the gas-phase dissociative electron attachment e⁻ + MoCl2(OH) → MoCl2 + OH⁻; ωB97M-V//ωB97X-D3(BJ) (remark: not checked against measurements); thermochemical threshold energy at 0 K 2.55 eV
e⁻ + C2H6 → [CH3]⁻ + CH3 (DEA, gas phase), parent molecule: ethane; PBE0-D3(BJ)//ωB97X-D3(BJ) (remark: not checked against measurements); thermochemical threshold energy at 0 K 3.82 eV
dissociative electron ionisation of an isolated InCl2(OSiH3) molecule into InCl(OSiH3)⁺, atomic chlorine and 2 outgoing electrons; B2GP-PLYP-D3(BJ)//ωB97X-D3(BJ) (remark: not checked against measurements); thermochemical threshold energy at 0 K 11.51 eV
the gas-phase dissociative electron attachment e⁻ + WBr → W + Br⁻; CCSD(T)//ωB97X-D3(BJ) (remark: not checked against measurements; a ground state's spin is unsure); thermochemical threshold energy at 0 K 0.27 eV